Q: What does HSE06 give for the L10 VPt(110) surface (slab thickness = 13.2 Å)?
A: The calculated band gap is 0.00 eV.